DFT results

According to GGA-PBEsol, HfWN2 in P-6m2 (+1.2% uniaxial strain along [0001]) has a mean atomic volume of 11 A^3/atom.
At the GGA-PBE level, K₂PbSiTe₄ in #12 ((001)-plane biaxial strain: +0.75%) shows a cell parameter a of 16.96 angstrom, a b of 4.247 angstrom, a unit cell dimension c of 7.860 angstrom, a ρ of 4.938 g/cm³, a mean nearest-neighbour (NN) spacing of 3.052 angstrom and a shortest center-to-vertex distance in the Te coordination polyhedron of 2.782 angstrom.